Ti2Ir3Sn2 [R3m], (11-20) surface, 11.0 Å film by optB88-vdW -> density of states within about 0.2 eV of the Fermi energy 0.416 states/eV per atom
D022 TiAl3, point defect Pd_{Al} (site 2 of 2), 1 out of 27 by PET-MAD-S 1.6 (machine-learned potential) -> ΔE_sub -0.36 eV
Pb4SSe2Te [P-1], neutral Te-on-S antisite, 32-atom cell by hybrid DFT (HSE06) -> calculated maximum gap around the Fermi energy 1.065 eV, calculated HOMO-LUMO gap 1.065 eV
CaNi2In2 [I4/mmm, tetragonal], neutral point defect Ca_{Ni}, 25-atom supercell, referenced to the pure elements by WC (remark: doubtful: it includes the strain energy of another functional's geometry) -> energy of formation 0.64 eV
ordered Ba0.5Sr0.5BiCuS3 [Amm2, orthorhombic] by PET-OMat-S (machine-learned potential) -> mean atomic volume 23.7 A^3/atom
Sc2HfIr9 [P4/mmm, tetragonal], neutral point defect B_{i}, 24-atom supercell, referenced to the pure elements by DFT (r2SCAN) -> energy of formation -1.69 eV
MnCo2Ge [Fm-3m, cubic] by TPSS -> density of states within about 0.4 eV of the Fermi energy 0.349 states/eV per atom, spin polarization around the Fermi energy 85.20 %, maximum atom-resolved spin moment 3.053 μB; vs expt.: ordered moment 3.61 μB (for Mn, spin moment, neutron scattering)
In4Ga2P5As [Pm, monoclinic], neutral point defect V_{Ga} (next to 4 P), 24-atom supercell by TASK (remark: doubtful: the moment doesn't fit the electron count, so bands are partly filled on this k-mesh) -> total spin moment per cell 1.409 μB, maximum atom-resolved spin moment 0.320 μB